* monoclinic F<sub>6</sub>FeNa<sub>2</sub>Zn (C2/m, monoclinic), (1+1) SL: PBEsol heat of formation -2.33 eV per atom